Computed values

According to r2SCAN meta-GGA, Si substituting for P (next to 1 Al and 3 Ga) in Ga6AlP2As5 (Cm) (1 in 6) has a substitution energy of 2.00 eV.
At the MACE-MPA-0 (machine-learned potential) level, Sc substituting for Y in La2YSnN (P2/m) (1 in 6) shows a substitution energy of -0.04 eV.
At the MS-B86bl level, F substituting for O in SrCu7O12 (Im-3) (1 in 24) (remark: doubtful: it includes the strain energy of another functional's geometry) shows a substitution energy of -1.80 eV.
According to rMS-RPBEl, a substitutional Mg impurity at the Al site in A15 Mo3Al (Pm-3n) (1 out of 8) (remark: doubtful: it includes the strain energy of another functional's geometry) has a substitution energy of 2.00 eV.